Computed values

Crystal; Symmetry; System; Theory; Remark; Result
Zr2S3; No. 148; H_i (q = 0) defect, 40-atom host supercell; r²SCAN+SOC; -; electronic DOS in a window of about ±0.4 eV centered on the Fermi energy 0.406 states/eV per atom
V7Ge; No. 200; Al_Ge defect, 1/4 substitution; LDA; -; electronic DOS in a window of about ±0.4 eV centered on the Fermi energy 1.119 states/eV per atom
In4NAs2Sb; No. 160; -; r²SCAN-L; -; electronic DOS in a window of about ±0.4 eV centered on the Fermi energy 0.117 states/eV per atom
PuRu3C; No. 221; Hf_Pu defect, doped with 25% hafnium; BLYP; doubtful: the run may have ended in a false, metastable or unconverged electronic or spin state; "electronic DOS in a window of about ±0.4 eV centered on the Fermi energy 1.724 states/eV per atom; total magnetic moment per cell 0.033 Bohr magnetons; largest local magnetic moment (spin contribution) 0.114 Bohr magnetons"
ScCu8Sn3; P3m1; neutral Cu-on-Sn antisite (next to 12 Cu, 1 Sc and 3 Sn), 36-atom cell; r²SCAN; -; electronic DOS in a window of about ±0.4 eV centered on the Fermi energy 0.317 states/eV per atom
Ti6Ga2As; No. 189; Li_Ga defect, doped with 25% lithium; r²SCAN; -; electronic DOS in a window of about ±0.4 eV centered on the Fermi energy 0.917 states/eV per atom
YTaGe; No. 139; Ge_Ta (q = 0) defect, 30-atom host supercell; WC; -; electronic DOS in a window of about ±0.4 eV centered on the Fermi energy 0.823 states/eV per atom
Ti2WNi; No. 225; Va_Ti (q = 0) defect, 32-atom host supercell; PBEsol; -; electronic DOS in a window of about ±0.4 eV centered on the Fermi energy 0.874 states/eV per atom